First-principles data

AuSc4SbO (space group Cmcm, no. 63) | r²SCAN | width of hyperbolic range 0.00 eV | mean interband ε2 from 800 to 2500 nm 34
Sn4PdRh3Ca2 (space group P-4m2, no. 115) | r²SCAN | width of hyperbolic range 0.00 eV | mean interband ε2 from 800 to 2500 nm 40
Zn2RuY2 (space group C2/m, no. 12) | r²SCAN | width of hyperbolic range 0.00 eV | mean interband ε2 from 800 to 2500 nm 41
IrBa2N (space group I-42d, no. 122) | r2SCAN+rVV10 | width of hyperbolic range 0.00 eV | mean interband ε2 from 800 to 2500 nm 20
Ag3FeTi8 (space group P4/mmm, no. 123) | r²SCAN | width of hyperbolic range 0.00 eV | mean interband ε2 from 800 to 2500 nm 35
SrPd2Al (space group R-3m) | r²SCAN | width of hyperbolic range 0.10 eV | mean interband ε2 from 800 to 2500 nm 16
La2Ru3Ge (space group R-3m) | r²SCAN | width of hyperbolic range 0.00 eV | mean interband ε2 from 800 to 2500 nm 55
BaPtIn2Sn (space group I4mm) | r²SCAN | width of hyperbolic range 0.00 eV | mean interband ε2 from 800 to 2500 nm 23
Rh4CaAs2 (space group P42/mnm, no. 136) | r²SCAN | width of hyperbolic range 0.00 eV | mean interband ε2 from 800 to 2500 nm 36
Y2Pd4GeSi3 (space group P-4m2) | r²SCAN | width of hyperbolic range 0.00 eV | mean interband ε2 from 800 to 2500 nm 29
SnIn4Mg (space group C2/c, no. 15) | r²SCAN | width of hyperbolic range 0.00 eV | mean interband ε2 from 800 to 2500 nm 92
Al4Zn2Sr3 (space group C2/m, no. 12) | r²SCAN | width of hyperbolic range 0.00 eV | mean interband ε2 from 800 to 2500 nm 30